Simulation summary

compound; space group; system; theory; remark; result; experimental value
Pt3Y2Si; R-3m; -; r2SCAN meta-GGA; -; ρλ product along [001] 9.228 10⁻¹⁶ Ω m²; -
NiRu2Hf3; P4/mmm; -; SevenNet-l3i5 (machine-learned potential); -; volume 16.9 Å^3/atom; -
ordered Sn0.4Si0.6; Imm2; -; r2SCAN meta-GGA; -; distance from Si to its farthest first-shell neighbor 2.591 Å; -
Pt3CaP; I4mm; -; MACE-MPA-0 (machine-learned potential); -; B_0 133 GPa; -
NbTe2Br2; P-1; +1.5% equibiaxial strain in (001); r2SCAN+D3(BJ); without LO-TO splitting; maximum zone-center phonon frequency (no LO-TO splitting) 265 cm⁻¹; -
ordered In0.5Ga0.5As; P3m1; -; HSE06 hybrid DFT; -; calculated E_gap 0.37 eV; In0.5Ga0.5As (alloy, F-43m): band gap 0.72 eV (polycrystal, 300 K, direct, n = 5e16 to 2.5e18 cm-3, photoconductivity)
Ta2CN; P-3m1; -; DFT (PBEsol); -; electrical resistivity at 300 K 34.4 uOhm cm; -
TaCo2; Cmmm; -; HSE12; -; density of electronic states g(E) within roughly 0.2 eV on either side of the Fermi level 0.230 states/eV per atom; -